With r2SCAN-D4//ωB97X-D3(BJ), we obtain for the gas-phase dissociative ionization e⁻ + GaH(OEt) → Ga(OEt) + H⁺ + 2 e⁻ (remark: not checked against measurements) a thermochemical threshold energy at 0 K of 14.81 eV.

With ωB97M-V//ωB97X-D3(BJ), we obtain for the Cl⁻ + SiCl<sub>2</sub>(NCO)⁺ ion-pair channel of gas-phase SiCl<sub>3</sub>(NCO) under electron impact (remark: not checked against measurements) a thermochemical threshold energy at 0 K of 8.76 eV.

Calculations on the gas-phase dissociative electron attachment e⁻ + Mg(OH)(OEt) → Mg(OEt) + OH⁻ with r2SCAN-D4//ωB97X-D3(BJ) (remark: not checked against measurements) yield a thermochemical threshold energy at 0 K of 2.82 eV.

Calculations on the gas-phase ion-pair formation e⁻ + SiMe2Br → SiMeBr⁺ + CH3⁻ + e⁻ with ωB97M-V//ωB97X-D3(BJ) (remark: not checked against measurements) yield a thermochemical threshold energy at 0 K of 10.71 eV.

With ωB97M-V//ωB97X-D3(BJ), we obtain for the gas-phase dissociative ionization e⁻ + BCl2(NH2) → BCl(NH2)⁺ + Cl + 2 e⁻ (remark: not checked against measurements) a thermochemical threshold energy at 0 K of 11.95 eV.

With CCSD(T)//ωB97X-D3(BJ), we obtain for the electron-attachment-induced fragmentation of vapor-phase ReO<sub>2</sub>Cl into ReOCl⁻ and neutral O (remark: not checked against measurements; some of this molecule's thresholds have a large triples correction) a thermochemical threshold energy at 0 K of 4.62 eV.

Calculations on the gas-phase ion-pair formation e⁻ + Sb(vinyl)2 → Sb(vinyl)⁺ + C2H3⁻ + e⁻ with CCSD(T)//ωB97X-D3(BJ) (remark: not checked against measurements) yield a thermochemical threshold energy at 0 K of 9.86 eV.

Calculations on the gas-phase dissociative ionization e⁻ + TaO(NH2)2 → TaO(NH2) + NH2⁺ + 2 e⁻ with PBE0-D3(BJ)//ωB97X-D3(BJ) (remark: not checked against measurements) yield a thermochemical threshold energy at 0 K of 15.71 eV.

With PBE0-D3(BJ)//ωB97X-D3(BJ), we obtain for the gas-phase dissociative ionization e⁻ + Ga(O2CH)3 → Ga(O2CH)2⁺ + O2CH + 2 e⁻ (remark: not checked against measurements) a thermochemical threshold energy at 0 K of 11.50 eV.

With B2GP-PLYP-D3(BJ)//ωB97X-D3(BJ), we obtain for the gas-phase dissociative ionization e⁻ + GeMe3Br → GeMe3⁺ + Br + 2 e⁻ (remark: not checked against measurements) a thermochemical threshold energy at 0 K of 10.14 eV.

With B2GP-PLYP-D3(BJ)//ωB97X-D3(BJ), we obtain for the gas-phase dissociative electron attachment e⁻ + GeMeBr → GeMe + Br⁻ (remark: not checked against measurements) a thermochemical threshold energy at 0 K of 0.34 eV.

Calculations on the SH⁺ + AlH<sub>2</sub> + 2e⁻ fragmentation channel of gas-phase AlH<sub>2</sub>(SH) under electron impact with CCSD(T)//ωB97X-D3(BJ) (remark: not checked against measurements) yield a thermochemical threshold energy at 0 K of 14.47 eV.

With r2SCAN-D4//ωB97X-D3(BJ), we obtain for the gas-phase dissociative electron attachment e⁻ + MgH(NMe2) → Mg(NMe2) + H⁻ (remark: not checked against measurements) a thermochemical threshold energy at 0 K of 2.13 eV.

With B2GP-PLYP-D3(BJ)//ωB97X-D3(BJ), we obtain for the gas-phase dissociative electron attachment e⁻ + CuCp(PMe3) → Cu(PMe3)⁻ (as loosely held pieces) + Cp (remark: not checked against measurements) a thermochemical threshold energy at 0 K of 3.46 eV.

Calculations on the electron-attachment-induced fragmentation of vapor-phase ZrHF into ZrH⁻ and neutral F with PBE0-D3(BJ)//ωB97X-D3(BJ) (remark: not checked against measurements) yield a thermochemical threshold energy at 0 K of 5.98 eV.

With PBE0-D3(BJ)//ωB97X-D3(BJ), we obtain for the gas-phase ion-pair formation e⁻ + tBuSH → CH3C(CH2)(CH3)SH⁺ (rearranged) + H⁻ + e⁻ (parent molecule: tert-butanethiol) (remark: not checked against measurements) a thermochemical threshold energy at 0 K of 9.67 eV.

Calculations on the gas-phase dissociative ionization e⁻ + HNMe2 → NHMe⁺ (rearranged) + CH3 + 2 e⁻ (parent molecule: dimethylamine) with ωB97M-V//ωB97X-D3(BJ) yield a thermochemical threshold energy at 0 K of 9.37 eV.

Calculations on the BCl(NCO) + Cl⁻ channel of DEA to gaseous BCl<sub>2</sub>(NCO) with ωB97M-V//ωB97X-D3(BJ) (remark: not checked against measurements) yield a thermochemical threshold energy at 0 K of 1.58 eV.

Calculations on the IrH<sub>2</sub>Cl⁺ + Cl + 2e⁻ channel in electron ionization of gaseous IrH<sub>2</sub>Cl<sub>2</sub> with CCSD(T)//ωB97X-D3(BJ) (remark: not checked against measurements) yield a thermochemical threshold energy at 0 K of 12.46 eV.

With r2SCAN-D4//ωB97X-D3(BJ), we obtain for the gas-phase dissociative electron attachment e⁻ + SiHClBrI → SiHClBr + I⁻ (remark: not checked against measurements) a thermochemical threshold energy at 0 K of -0.01 eV.

Calculations on the CHI<sub>2</sub>⁺ + Cl + 2e⁻ channel in electron ionization of gaseous CHClI<sub>2</sub> with CCSD(T)//ωB97X-D3(BJ) yield a thermochemical threshold energy at 0 K of 10.80 eV.

Calculations on the gas-phase dissociative ionization e⁻ + SnMe2(NH2) → SnMe2⁺ + NH2 + 2 e⁻ with B2GP-PLYP-D3(BJ)//ωB97X-D3(BJ) (remark: not checked against measurements) yield a thermochemical threshold energy at 0 K of 9.72 eV.

Calculations on the SH⁺ + SiH<sub>3</sub> + 2e⁻ fragmentation channel of gas-phase SiH<sub>3</sub>(SH) under electron impact with CCSD(T)//ωB97X-D3(BJ) (remark: not checked against measurements) yield a thermochemical threshold energy at 0 K of 14.04 eV.

Calculations on the gas-phase ion-pair formation e⁻ + RhCp(cod) → RhCp⁻ + cod⁺ + e⁻ (cod: 1,5-cyclooctadiene) with ωB97M-V//ωB97X-D3(BJ) (remark: not checked against measurements; the double hybrid and the other functionals disagree) yield a thermochemical threshold energy at 0 K of 11.41 eV.